formula  space group  case  functional  remark  result  lab value
hexagonal Li3P  P6_3/mmc  (11-20) slab, 6.3 Å thin film  PBE  -  ionization energy 4.08 eV  -
Ga4P3N  P-43m  -  PET-OMAD-S (machine-learned potential)  -  energy of mixing from GaN and GaP in the F-43m structure 131.6 meV/atom  -
ZrSiO  P4/nmm  neutral missing Zr atom, pure-element reservoirs, 24-atom supercell  LAK  doubtful: it includes the strain energy of another functional's geometry  formation energy 3.06 eV  -
ZrGe3Si2N8  R-3m  neutral missing Si atom, 28-atom simulation cell  PBEsol  doubtful: the moment doesn't fit the electron count, so bands are partly filled on this k-mesh  net spin moment of the cell 0.707 μB; largest spin moment on one atom 0.092 μB  -
NiAl3  R-3m  -  PBE  -  formation energy -0.24 eV per atom  NiAl3 (Pnma): formation enthalpy = -150.62 kJ/mol, or -0.39028 eV/atom (298 K)
CrCl3  -  sheet  PBE  -  largest spin moment on one atom 2.694 μB  -
GaBP2  R3m  -  MACE-MPA-0 (machine-learned potential)  -  elastic constant C44 44.42 GPa; Poisson's ratio (Hill average) 0.292; Vickers hardness (empirical estimate) 6.954 GPa; longitudinal speed of sound in a polycrystal 6.479 km/s; transverse speed of sound in a polycrystal 3.513 km/s; elastic Debye temperature 464.6 K  -
rock-salt ScS  Fm-3m  neutral missing S atom, 32-site supercell, μ_S at the S-rich limit  PBE  -  formation energy 3.57 eV  -
TaNbCN  P3m1  (11-20) surface, 4.5 Å film  r2SCAN  -  surface energy 3.04 J/m²  -
NbWB2  Amm2  -  LDA  -  lattice constant a 3.095 Å; lattice constant b 3.200 Å; lattice constant c 8.521 Å; density 11.74 g/cm³; mean distance to the nearest neighbour 2.096 Å; shortest distance between two atoms 1.849 Å  -
CdGeO3  R-3c  (11-20) slab, 7.9 Å thin film  PET-OMAD-S (machine-learned potential)  -  surface energy 0.89 J/m²  -
Sn2S2SeTe  -  2D sheet  LAK  doubtful  electron affinity 5.05 eV  -
NiCu2  Immm  -  LDA  doubtful  density of states within about 0.2 eV of the Fermi level 0.539 states/eV per atom  -
Ta3Al5  P4/mmm  neutral missing Ta atom (site 1 of 3), 32-atom simulation cell  PBEsol  -  density of states within about 0.4 eV of the Fermi level 0.518 states/eV per atom  -
ReRu  R-3m  -  vdW-DF-C09  -  density of states within about 0.2 eV of the Fermi level 0.984 states/eV per atom; mean Fermi velocity 5.677 10⁵ m/s  -
HfSnS4  P-3m1  Al on the Hf site, Al doping level: 25%  PBE+D3(BJ)  -  lattice constant a 3.625 Å; lattice constant c 11.33 Å; mean distance from the doped site to its 6 nearest neighbours 2.453 Å; change in volume per atom -2.877 %  -